When Ti at the Σ5 (210)[001] symmetric tilt grain boundary in fcc Ir (1.21 solute atoms per nm²) is calculated with GGA-PBEsol (remark: the same calculation in r2SCAN missed its lab check), the min. E<sub>seg</sub>, E(most stable segregation site) − E(most stable site in bulk Ir) is -0.12 eV.